Sr2CrTaO6 (I4/m), neutral V_Sr, 30-atom supercell, referenced to the pure elements | PBEsol (remark: not the ground state) | defect formation energy: 5.73 eV
MgNiSi (P4/nmm), neutral Ni-on-Mg antisite, 48-atom cell, from the pure elements | optB86b-vdW (remark: doubtful: it includes the strain energy of another functional's geometry) | defect formation energy: 0.82 eV
LaYP2 (P4/mmm), neutral La vacancy, 32-atom cell, from the pure elements | HSE06 (remark: doubtful: it includes the strain energy of another functional's geometry) | defect formation energy: 8.22 eV
MnBi2Te4 (P-1), neutral V_Mn (site 2 of 2), 28-atom supercell, referenced to the pure elements | r2SCAN+rVV10 (remark: not the ground state; doubtful: it includes the strain energy of another functional's geometry) | defect formation energy: 2.11 eV
La4Ge3 (I-43d), neutral V_Ge, 28-atom cell, Ge-rich growth conditions | r²SCAN | defect formation energy: 2.94 eV
Al4NAs3 (C2), neutral N_As (site 1 of 2), 48-atom supercell, referenced to the pure elements | PBEsol | defect formation energy: -1.48 eV
Ru5Pt3 (Cmm2), neutral V_Ru (next to 5 Pt and 7 Ru), 32-atom cell, Ru-rich growth conditions | r2SCAN+D3(BJ)-ATM | defect formation energy: 1.13 eV
Hf2ZrTiS8 (P3m1), neutral V_S (site 6 of 8), 36-atom supercell, referenced to the pure elements | SevenNet-l3i5+D3(BJ) (machine-learned potential) | defect formation energy: 2.03 eV
Pb4SnS4Se (C2/m), neutral O_i, 30-atom supercell, referenced to the pure elements | PBEsol | defect formation energy: -0.33 eV
InAl3P2As2 (P-4m2), neutral Al vacancy (next to 4 P), 32-atom cell, from the pure elements | r2SCAN+rVV10 | defect formation energy: 5.23 eV
Ba3SrFe2O9 (P-3m1), neutral V_Fe, 45-atom supercell, referenced to the pure elements | PBEsol (remark: not the ground state) | defect formation energy: 8.88 eV
Ti2V2GeSi (P4mm), neutral Ge_Ti (next to 4 Ge and 1 Si), 24-atom supercell, referenced to the pure elements | PBEsol | defect formation energy: 3.40 eV
hexagonal silver nickel oxide (P6_3/mmc), neutral F_i, 32-atom supercell, referenced to the pure elements | r2SCAN+rVV10 (remark: doubtful: it includes the strain energy of another functional's geometry) | defect formation energy: 0.65 eV
Sr6Sn2O (P2_1/c), neutral V_Sr (site 3 of 3), 36-atom supercell, referenced to the pure elements | PBEsol+D3 (remark: doubtful: it includes the strain energy of another functional's geometry) | defect formation energy: 1.49 eV
Sr2Pd4SnSb3 (P-4m2), neutral Sr_i, 30-atom supercell, referenced to the pure elements | r2SCAN+SOC (remark: doubtful: it includes the strain energy of another functional's geometry) | defect formation energy: 2.27 eV
Sn4SiGe5 (Cm), neutral V_Ge (site 4 of 5), 30-atom supercell, referenced to the pure elements | LDA | defect formation energy: 1.30 eV
Ta4NbMo2C7 (Cm), neutral C vacancy (next to 1 Mo, 2 Nb and 3 Ta), 42-atom cell, from the pure elements | GAM (remark: doubtful: it includes the strain energy of another functional's geometry) | defect formation energy: -1.28 eV
CaLaPt4 (F-43m), neutral Ca_La, 24-atom supercell, referenced to the pure elements | PBEsol | defect formation energy: 0.62 eV
TiRuIrSn (I-4m2), neutral Ru_Sn, 32-atom supercell, referenced to the pure elements | r2SCAN-L (remark: doubtful: it includes the strain energy of another functional's geometry) | defect formation energy: 1.05 eV
SrLa2P2N6 (P-1), neutral V_P, 33-atom supercell, referenced to the pure elements | PBEsol | defect formation energy: 4.89 eV
Ca2Pt7GaP3 (I-4m2), neutral O_i, 26-atom supercell, referenced to the pure elements | MACE-MPA-0 (machine-learned potential) | defect formation energy: -1.75 eV
In4NPAs2 (Pmm2), neutral P-on-As antisite, 32-atom cell, from the pure elements | AM05 (remark: doubtful: it includes the strain energy of another functional's geometry) | defect formation energy: -0.07 eV
Ga2Al2P3Sb (C2), neutral P-on-Al antisite, 32-atom cell, from the pure elements | vdW-DF2 | defect formation energy: 2.86 eV
FeAl5 (P2_1/m), neutral V_Al (site 4 of 4), 36-atom cell, Fe-rich growth conditions | AM05 (remark: doubtful: it includes the strain energy of another functional's geometry) | defect formation energy: 1.76 eV